Within B2GP-PLYP-D3(BJ)//ωB97X-D3(BJ), the gas-phase ion-pair formation e⁻ + SnMe2(NH2)2 → SnMe(NH2)2⁺ + CH3⁻ + e⁻ (remark: not checked against measurements) is found to have a thermochemical threshold energy at 0 K of 9.09 eV. the appearance of Cl⁺ from gaseous SiHCl2Br under electron impact (co-products: SiHClBr + 2 e⁻) was studied in B2GP-PLYP-D3(BJ)//ωB97X-D3(BJ) (remark: not checked against measurements), where its thermochemical threshold energy at 0 K equals 17.48 eV. the gas-phase dissociative ionization e⁻ + ZrCp(OH) → ZrCp + OH⁺ + 2 e⁻ was studied in B2GP-PLYP-D3(BJ)//ωB97X-D3(BJ) (remark: not checked against measurements; a ground state's spin is unsure), where its thermochemical threshold energy at 0 K equals 18.75 eV. the gas-phase ion-pair formation e⁻ + ZnMe(NCO) → ZnMe⁺ + NCO⁻ + e⁻ was studied in B2GP-PLYP-D3(BJ)//ωB97X-D3(BJ) (remark: not checked against measurements), where its thermochemical threshold energy at 0 K equals 8.35 eV. Within CCSD(T)//ωB97X-D3(BJ), the gas-phase dissociative ionization e⁻ + TeS2 → TeS + S⁺ + 2 e⁻ (remark: not checked against measurements; spin-contaminated) is found to have a thermochemical threshold energy at 0 K of 12.76 eV. the gas-phase dissociative electron attachment e⁻ + AlMe2(nPr) → AlMe(nPr)⁻ + CH3 was studied in B2GP-PLYP-D3(BJ)//ωB97X-D3(BJ) (remark: not checked against measurements), where its thermochemical threshold energy at 0 K equals 2.57 eV. the appearance of F⁺ from gaseous SiF2I under electron impact (co-products: SiFI + 2 e⁻) was studied in PBE0-D3(BJ)//ωB97X-D3(BJ) (remark: not checked against measurements), where its thermochemical threshold energy at 0 K equals 22.09 eV. Within ωB97M-V//ωB97X-D3(BJ), the gas-phase dissociative electron attachment e⁻ + Co(CO)2(NO)(NH3) → Co(CO)2(NH3) + NO⁻ (remark: not checked against measurements; spin-contaminated) is found to have a thermochemical threshold energy at 0 K of 1.67 eV. Within PBE0-D3(BJ)//ωB97X-D3(BJ), the gas-phase dissociative ionization e⁻ + BMe2(OtBu) → BMe(OtBu) + CH3⁺ + 2 e⁻ (remark: not checked against measurements) is found to have a thermochemical threshold energy at 0 K of 14.09 eV. electron-impact ion-pair formation from gas-phase CH2SiH3 giving SiH2CH2⁺ and H⁻ (parent molecule: silylmethyl radical) was studied in CCSD(T)//ωB97X-D3(BJ) (remark: not checked against measurements), where its thermochemical threshold energy at 0 K equals 10.40 eV. Within B2GP-PLYP-D3(BJ)//ωB97X-D3(BJ), electron-impact ion-pair formation from gas-phase MnO3 giving MnO2⁺ and O⁻ (remark: not checked against measurements; the double hybrid and the other functionals disagree; a ground state's spin is unsure; spin-contaminated; an electronic state is unsure) is found to have a thermochemical threshold energy at 0 K of 16.76 eV. Within B2GP-PLYP-D3(BJ)//ωB97X-D3(BJ), the gas-phase dissociative electron attachment e⁻ + Ge(CH2SiMe3)Cl3 → Ge(CH2SiMe3)Cl2 + Cl⁻ (remark: not checked against measurements) is found to have a thermochemical threshold energy at 0 K of 0.46 eV. Within CCSD(T)//ωB97X-D3(BJ), the gas-phase dissociative electron attachment e⁻ + BH(OMe) → BH + OCH3⁻ (remark: not checked against measurements) is found to have a thermochemical threshold energy at 0 K of 3.45 eV. the gas-phase dissociative ionization e⁻ + Ge(O)Me2 → GeMe2 + O⁺ + 2 e⁻ was studied in PBE0-D3(BJ)//ωB97X-D3(BJ) (remark: not checked against measurements; a structure keeps a stray imaginary mode), where its thermochemical threshold energy at 0 K equals 18.51 eV. Within PBE0-D3(BJ)//ωB97X-D3(BJ), electron-impact dissociative attachment of CHCl2Br gas forming CCl2Br and H⁻ (remark: not checked against measurements) is found to have a thermochemical threshold energy at 0 K of 3.17 eV. Within r²SCAN-D4//ωB97X-D3(BJ), dissociative electron capture by gaseous HNSi to give NH⁻ and atomic silicon (parent molecule: iminosilylene) (remark: not checked against measurements) is found to have a thermochemical threshold energy at 0 K of 6.01 eV. the gas-phase dissociative electron attachment e⁻ + PHEt → PH + C2H5⁻ was studied in CCSD(T)//ωB97X-D3(BJ) (remark: not checked against measurements), where its thermochemical threshold energy at 0 K equals 2.93 eV. electron-impact cracking of InF2I gas to InF2⁺ + I + 2e⁻ was studied in r²SCAN-D4//ωB97X-D3(BJ) (remark: not checked against measurements), where its thermochemical threshold energy at 0 K equals 11.63 eV. the gas-phase dissociative ionization e⁻ + SnF4(NHMe2) → SnF3(NHMe2) + F⁺ + 2 e⁻ was studied in ωB97M-V//ωB97X-D3(BJ) (remark: not checked against measurements), where its thermochemical threshold energy at 0 K equals 22.21 eV. Within PBE0-D3(BJ)//ωB97X-D3(BJ), electron-impact ion-pair formation from gas-phase Co(CO)(NO)(N2) producing Co(CO)(NO)⁻ and N2⁺ (remark: not checked against measurements) is found to have a thermochemical threshold energy at 0 K of 14.85 eV. dissociative electron ionisation of an isolated Rh(CO)(PH3) molecule into Rh(PH3)⁺, neutral CO and 2 outgoing electrons was studied in ωB97M-V//ωB97X-D3(BJ) (remark: not checked against measurements), where its thermochemical threshold energy at 0 K equals 8.39 eV. the gas-phase dissociative electron attachment e⁻ + GaCl(NEt2) → Ga(NEt2) + Cl⁻ was studied in PBE0-D3(BJ)//ωB97X-D3(BJ) (remark: not checked against measurements), where its thermochemical threshold energy at 0 K equals -0.97 eV. electron-impact cracking of MoOBr2 gas to MoBr2⁺ + O + 2e⁻ was studied in CCSD(T)//ωB97X-D3(BJ) (remark: not checked against measurements; some of this molecule's thresholds have a large triples correction), where its thermochemical threshold energy at 0 K equals 15.20 eV. dissociative electron capture by gaseous SiH2(AsH3) to form the SiH2⁻ anion and neutral AsH3 was studied in r²SCAN-D4//ωB97X-D3(BJ) (remark: not checked against measurements), where its thermochemical threshold energy at 0 K equals -0.41 eV.